Computed values

Compound, Case, Functional, Remark, "Eb(H) referenced to H interstitial 6.9 Å inside a-InGaZn4O7, bound > 0, EF = EV of a-InGaZn4O7 [eV]", "Binding energy relative to interstitial H 6.9 Å into amorphous InGaZn4O7, bound positive, midgap Fermi level of amorphous InGaZn4O7 [eV]", "Binding energy of H relative to interstitial H at 6.9 Å into the amorphous InGaZn4O7, positive for bound, EF at the a-InGaZn4O7 CBM [eV]"
Sn_Zn + H near the interface of amorphous Al2O3 on amorphous InGaZn4O7, "within non-crystalline InGaZn4O7, 6.8 Å from interface no. 1", HSE06, one site in one model; not checked against measurements, -0.66, -0.66, -0.50